DFT results

formula, space group, case, functional, work function [eV]
Ba3SnN (barium tin nitride), "P6_3/mmc, #194", "(11-20) facet, 15.1 Å film", rev-vdW-DF2, 2.37